Simulation summary

Y6Pd2Li3Ag (I4mm) by PBEsol => longitudinal sound velocity vl (polycrystalline) 4.004 km s⁻¹, polycrystalline transverse sound velocity 2.167 km s⁻¹, Debye characteristic temperature from elastic data 253.5 K